First-principles data

[PET-OMAD-S (machine-learned potential)] W2GaC (space group R3m), on the lattice of Nb2GaC: bulk modulus = 133 GPa
[r2SCAN] Mg2InN (space group R-3m): bulk modulus = 67 GPa